Calculated properties

DFT (r2SCAN) predicts that orthorhombic Mg5Ir6Sn (space group #65) has a wavelength (dip in reflectance) of 670 nm and a reflectance (dip in reflectance) of 45 %.
DFT (r2SCAN) gives rhombohedral Ca4PdAg2 (space group #166) a wavelength (dip in reflectance) of 440 nm and a reflectance (dip in reflectance) of 46 %.
r2SCAN+rVV10 gives Sr3Y4S8 (space group C2/m) a wavelength (dip in reflectance) of 670 nm and a reflectance (dip in reflectance) of 4 %.
DFT (r2SCAN) predicts that orthorhombic Sc2PtSe (space group #63) has a wavelength (dip in reflectance) of 420 nm and a reflectance (dip in reflectance) of 34 %.
DFT (r2SCAN) gives orthorhombic PdAu2Ga6 (space group #71) a wavelength (dip in reflectance) of 550 nm and a reflectance (dip in reflectance) of 55 %.
DFT (r2SCAN) predicts that VMn (space group Pm-3m) has a wavelength (dip in reflectance) of 520 nm and a reflectance (dip in reflectance) of 46 %.
DFT (r2SCAN) gives hexagonal Sc2SbSe (space group #187) a wavelength (dip in reflectance) of 480 nm and a reflectance (dip in reflectance) of 31 %.
DFT (r2SCAN) predicts that BaCuAl2 (space group Cmcm) has a wavelength (dip in reflectance) of 740 nm and a reflectance (dip in reflectance) of 46 %.
DFT (r2SCAN) predicts that tetragonal Nb2Pd9Sb (space group #123) has a wavelength (dip in reflectance) of 470 nm and a reflectance (dip in reflectance) of 56 %.
DFT (r2SCAN) gives monoclinic Mg2HfNb3N6 (space group #12) a wavelength (dip in reflectance) of 430 nm and a reflectance (dip in reflectance) of 29 %.
DFT (r2SCAN) predicts that monoclinic HfZr3Pd4 (space group #6) has a wavelength (dip in reflectance) of 410 nm and a reflectance (dip in reflectance) of 37 %.
DFT (r2SCAN) predicts that VMnGa2 (space group P4/mmm) has a wavelength (dip in reflectance) of 450 nm and a reflectance (dip in reflectance) of 42 %.